Calculated properties

TaMgN2 [Cmcm, no. 63], temperature: 1600 by PET-MAD, by classical dynamics -> average linear CTE (300–1600 K, MD with a universal MLIP) 10.2 ×10⁻⁶ K⁻¹